Calculated properties

According to r²SCAN+rVV10, CoCp2 adsorbed on Si(100)-(2×1), with one Cl on each dimer atom (coverage 0.85 per nm², intact) (remark: the gap nearly closes, so it's sensitive to the cell and method) has a smallest interatomic distance between non-bonded adsorbate H and surface Cl atoms of 2.83 angstrom, a largest Co-C bond length change upon adsorption of -0.062 angstrom and a largest change in C-C bond length on adsorption of 0.012 angstrom.